DFT results

hexagonal Al6FeGa2 (P-62m) by DFT (r2SCAN) -> maximum on-site magnetic moment 0.93 μ_B, magnetization 0.00 T, magnitude of the spin polarisation P at the Fermi energy 0.00 %, energy of the lowest non-ferromagnetic order relative to the ferromagnetic state -18 meV per magnetic atom
monoclinic Mg2MnN4W (P21) by DFT (r2SCAN) -> maximum on-site magnetic moment 3.84 μ_B, magnetization 0.00 T, energy of the lowest non-ferromagnetic order relative to the ferromagnetic state -84 meV per magnetic atom
tetragonal CLaMn (P4/nmm) by r2SCAN+rVV10 (remark: the magnetic order is undecided) -> maximum on-site magnetic moment 1.80 μ_B, magnetization 0.39 T, magnitude of the spin polarisation P at the Fermi energy 28 %, energy of the lowest non-ferromagnetic order relative to the ferromagnetic state 5 meV per magnetic atom
BiScIrO6 (Pnc2) by r2SCAN+rVV10 -> maximum on-site magnetic moment 0.69 μ_B, magnetization 0.00 T, magnitude of the spin polarisation P at the Fermi energy 0.00 %, energy of the lowest non-ferromagnetic order relative to the ferromagnetic state -18 meV per magnetic atom
orthorhombic As3Co2Ta (Pmn21) by r2SCAN+rVV10 (remark: the magnetic order is undecided) -> maximum on-site magnetic moment 0.41 μ_B, magnetization 0.07 T, magnitude of the spin polarisation P at the Fermi energy 31 %, energy of the lowest non-ferromagnetic order relative to the ferromagnetic state 0.0 meV per magnetic atom
trigonal AlFeGaO6Rh (P3m1) by hybrid DFT (HSE06) -> maximum on-site magnetic moment 3.71 μ_B, magnetization 0.00 T, energy of the lowest non-ferromagnetic order relative to the ferromagnetic state -316 meV per magnetic atom
trigonal CoGa2S4 (P-3m1) by r2SCAN+rVV10 (remark: the magnetic order is undecided) -> maximum on-site magnetic moment 2.43 μ_B, magnetization 0.00 T
tetragonal Fe4La2Rh2Si6Y (I4/mmm) by DFT (r2SCAN) -> maximum on-site magnetic moment 2.35 μ_B, magnetization 0.00 T, magnitude of the spin polarisation P at the Fermi energy 0.00 %, energy of the lowest non-ferromagnetic order relative to the ferromagnetic state -28.6 meV per magnetic atom
orthorhombic Cu3Se5Ti2Tl (Cmcm) by DFT (r2SCAN) -> maximum on-site magnetic moment 0.84 μ_B, magnetization 0.00 T, energy of the lowest non-ferromagnetic order relative to the ferromagnetic state -3 meV per magnetic atom
rhombohedral Mn3SSe2 (R-3m) by r2SCAN+rVV10 -> maximum on-site magnetic moment 4.28 μ_B, magnetization 0.00 T, energy of the lowest non-ferromagnetic order relative to the ferromagnetic state -168 meV per magnetic atom
rhombohedral Cr2F9InO3W2 (R32) by r2SCANh -> maximum on-site magnetic moment 2.35 μ_B, magnetization 0.00 T, energy of the lowest non-ferromagnetic order relative to the ferromagnetic state -43 meV per magnetic atom
triclinic BaIn2O6Ru (P-1) by DFT (r2SCAN) -> maximum on-site magnetic moment 1.15 μ_B, magnetization 0.00 T, energy of the lowest non-ferromagnetic order relative to the ferromagnetic state -32 meV per magnetic atom
cubic NbPt3 (Pm-3m) by DFT (r2SCAN) (remark: the magnetic order is undecided) -> maximum on-site magnetic moment 0.61 μ_B, magnetization 0.00 T, magnitude of the spin polarisation P at the Fermi energy 0.00 %, energy of the lowest non-ferromagnetic order relative to the ferromagnetic state -3 meV per magnetic atom
monoclinic O8P2V3 (C2/m) by r2SCAN+U -> maximum on-site magnetic moment 2.23 μ_B, magnetization 0.00 T, energy of the lowest non-ferromagnetic order relative to the ferromagnetic state -255.1 meV per magnetic atom
orthorhombic NSe4SrV3 (Cmc21) by DFT (r2SCAN) (remark: the magnetic order is undecided) -> maximum on-site magnetic moment 1.62 μ_B, magnetization 0.04 T, magnitude of the spin polarisation P at the Fermi energy 35 %, energy of the lowest non-ferromagnetic order relative to the ferromagnetic state -90 meV per magnetic atom
tetragonal AgF2 (P41212) by DFT (r2SCAN) -> maximum on-site magnetic moment 0.51 μ_B, magnetization 0.00 T, energy of the lowest non-ferromagnetic order relative to the ferromagnetic state -28 meV per magnetic atom; vs measured: AgF2 (orthorhombic, Pbca): ordered moment = 0.66 μB (for Ag, 4.2 K)
hexagonal Fe3GaSn2 (P6/mmm) by DFT (r2SCAN) -> maximum on-site magnetic moment 2.47 μ_B, magnetization 0.00 T, magnitude of the spin polarisation P at the Fermi energy 0.00 %, energy of the lowest non-ferromagnetic order relative to the ferromagnetic state -15.8 meV per magnetic atom
tetragonal ScSiTi (I4/mmm) by DFT (r2SCAN) -> maximum on-site magnetic moment 0.84 μ_B, magnetization 0.33 T, magnitude of the spin polarisation P at the Fermi energy 24 %, energy of the lowest non-ferromagnetic order relative to the ferromagnetic state 24.9 meV per magnetic atom
hexagonal Br3Mo (P-62m) by r2SCAN+rVV10 -> maximum on-site magnetic moment 1.88 μ_B, magnetization 0.00 T, energy of the lowest non-ferromagnetic order relative to the ferromagnetic state -119.3 meV per magnetic atom
tetragonal Pd4Sb4ScV2 (I-42m) by DFT (r2SCAN) -> maximum on-site magnetic moment 1.97 μ_B, magnetization 0.00 T, magnitude of the spin polarisation P at the Fermi energy 0.00 %, energy of the lowest non-ferromagnetic order relative to the ferromagnetic state -113 meV per magnetic atom
trigonal Al3Pt2V (P-3m1) by DFT (r2SCAN) (remark: the magnetic order is undecided) -> maximum on-site magnetic moment 2.15 μ_B, magnetization 0.02 T, magnitude of the spin polarisation P at the Fermi energy 30 %
trigonal CCoMg (P3m1) by DFT (r2SCAN) (remark: the magnetic order is undecided) -> maximum on-site magnetic moment 1.92 μ_B, magnetization 0.45 T, magnitude of the spin polarisation P at the Fermi energy 53 %, energy of the lowest non-ferromagnetic order relative to the ferromagnetic state 0.0 meV per magnetic atom
monoclinic AlNiO2 (C2/m) by DFT (r2SCAN) -> maximum on-site magnetic moment 0.85 μ_B, magnetization 0.00 T, energy of the lowest non-ferromagnetic order relative to the ferromagnetic state -18 meV per magnetic atom
CaAl2TaS6 (P63/mcm) by DFT (r2SCAN) -> maximum on-site magnetic moment 0.49 μ_B, magnetization 0.05 T, magnitude of the spin polarisation P at the Fermi energy 100 %, energy of the lowest non-ferromagnetic order relative to the ferromagnetic state 16 meV per magnetic atom
MgZnFe4O8 (R3m) by r2SCAN+U -> maximum on-site magnetic moment 3.96 μ_B, magnetization 0.78 T, energy of the lowest non-ferromagnetic order relative to the ferromagnetic state -132 meV per magnetic atom; vs measured: Mg0.5Zn0.5Fe2O4 (alloy, Fd-3m): saturation magnetisation = 0.35 T (ceramic)
tetragonal Fe4HfP2 (P42/mnm) by DFT (r2SCAN) -> maximum on-site magnetic moment 2.42 μ_B, magnetization 1.21 T, magnitude of the spin polarisation P at the Fermi energy 44 %, energy of the lowest non-ferromagnetic order relative to the ferromagnetic state 40 meV per magnetic atom
tetragonal CuMgO2 (I41/amd) by r2SCAN+U -> maximum on-site magnetic moment 0.69 μ_B, magnetization 0.00 T, energy of the lowest non-ferromagnetic order relative to the ferromagnetic state -4.1 meV per magnetic atom
orthorhombic NiO5SrY2 (Pbcm) by r2SCAN+U -> maximum on-site magnetic moment 1.64 μ_B, magnetization 0.00 T, energy of the lowest non-ferromagnetic order relative to the ferromagnetic state -52 meV per magnetic atom
CaSc2Ni (Pnma) by DFT (r2SCAN) -> maximum on-site magnetic moment 0.06 μ_B, magnetization 0.02 T, magnitude of the spin polarisation P at the Fermi energy 28 %, energy of the lowest non-ferromagnetic order relative to the ferromagnetic state 19 meV per magnetic atom
tetragonal MoO4Sb (I41md) by hybrid DFT (HSE06) (remark: the magnetic order is undecided) -> maximum on-site magnetic moment 1.60 μ_B, magnetization 0.00 T
tetragonal MnMo2Y (I4/mmm) by DFT (r2SCAN) (remark: the magnetic order is undecided) -> maximum on-site magnetic moment 3.72 μ_B, magnetization 0.49 T, magnitude of the spin polarisation P at the Fermi energy 28 %, energy of the lowest non-ferromagnetic order relative to the ferromagnetic state 4 meV per magnetic atom
orthorhombic Mn2O5Y2 (Pnnm) by hybrid DFT (HSE06) -> maximum on-site magnetic moment 4.08 μ_B, magnetization 0.00 T, energy of the lowest non-ferromagnetic order relative to the ferromagnetic state -60 meV per magnetic atom